Calculated properties

Q: What does PBEsol give for antisite disorder in Ti3Al [P63/mmc] (long-range order parameter 0.75, where 1 is ordered and 0 random)?
A: The RMS atomic displacement from lattice sites is 0.05 Å and the largest principal strain against the perfect crystal at equal volume (in any cell, uncertain by up to 2 points) is 0.5 %.

Q: What does PBEsol give for randomly placed Cl atoms on N sites in TiN [Fm-3m] (2.9 per 100 lattice sites, or 6% of the N sites)?
A: The RMS atomic displacement from lattice sites is 0.12 Å and the largest principal strain against the perfect crystal at equal volume (in any cell, uncertain by up to 2 points) is 0.2 %.

Task: estimate the PBEsol result for antisite disorder in Ni2Al3 [P-3m1] (long-range order parameter 0.75, where 1 is ordered and 0 random).
Answer: RMS atomic displacement from lattice sites 0.30 Å and largest principal strain against the perfect crystal at equal volume (in any cell, uncertain by up to 2 points) 0.5 %

Task: estimate the PBEsol result for silicon atoms randomly occupying titanium lattice sites in TiSi2 [Cmcm, No. 63] (defect-to-lattice-site ratio 12.1:100, corresponding to 36% of the titanium positions) (remark: the lattice partly rebuilt itself on relaxing; not fully relaxed).
Answer: RMS atomic displacement from lattice sites 0.54 Å and largest principal strain against the perfect crystal at equal volume (in any cell, uncertain by up to 2 points) 1.8 %

Q: What does PBEsol give for sulfur atoms randomly occupying nitrogen lattice sites in Ta2N [P-3m1, No. 164] (defect-to-lattice-site ratio 3.0:100, corresponding to 9% of the nitrogen positions)?
A: The RMS atomic displacement from lattice sites is 0.09 Å and the largest principal strain against the perfect crystal at equal volume (in any cell, uncertain by up to 2 points) is 0.6 %.

Q: What does PBEsol give for randomly distributed Si vacancies in ZrSi2 [Cmcm, No. 63] (defect-to-lattice-site ratio 2.9:100, corresponding to 4% of the silicon positions)?
A: The RMS atomic displacement from lattice sites is 0.06 Å and the largest principal strain against the perfect crystal at equal volume (in any cell, uncertain by up to 2 points) is 0.4 %.

Q: What does PBEsol give for randomly distributed Ta vacancies in TaN [Fm-3m, No. 225] (defect-to-lattice-site ratio 5.8:100, corresponding to 12% of the tantalum positions) (remark: the perfect host distorts too; part may come from the host's own distortion)?
A: The RMS atomic displacement from lattice sites is 0.15 Å and the largest principal strain against the perfect crystal at equal volume (in any cell, uncertain by up to 2 points) is 1.0 %.

Q: What does PBEsol give for boron atoms randomly occupying silicon lattice sites in CoSi [P2_13, No. 198] (defect-to-lattice-site ratio 3.1:100, corresponding to 6% of the silicon positions)?
A: The RMS atomic displacement from lattice sites is 0.05 Å and the largest principal strain against the perfect crystal at equal volume (in any cell, uncertain by up to 2 points) is 0.3 %.

Q: What does PBEsol give for randomly placed P atoms on Si sites in CoSi2 [Fm-3m] (5.8 per 100 lattice sites, or 9% of the Si sites)?
A: The RMS atomic displacement from lattice sites is 0.05 Å and the largest principal strain against the perfect crystal at equal volume (in any cell, uncertain by up to 2 points) is 0.3 %.

Q: What does PBEsol give for randomly distributed Ru vacancies in Ru2Al3 [I4/mmm, No. 139] (defect-to-lattice-site ratio 6.0:100, corresponding to 15% of the ruthenium positions)?
A: The RMS atomic displacement from lattice sites is 0.09 Å and the largest principal strain against the perfect crystal at equal volume (in any cell, uncertain by up to 2 points) is 1.3 %.

Task: estimate the PBEsol result for disorder due to antisite defects in NiAl [Pm-3m, No. 221] (degree of long-range order η = 0.75, 1 for perfect order, 0 for a random alloy).
Answer: RMS atomic displacement from lattice sites 0.19 Å and largest principal strain against the perfect crystal at equal volume (in any cell, uncertain by up to 2 points) 1.7 %

Q: What does PBEsol give for randomly distributed Al vacancies in Al3Zr [I4/mmm, No. 139] (D0_23 structure, 5.8 defects per 100 lattice sites, i.e. 8% of the Al sublattice)?
A: The RMS atomic displacement from lattice sites is 0.06 Å and the largest principal strain against the perfect crystal at equal volume (in any cell, uncertain by up to 2 points) is 0.9 %.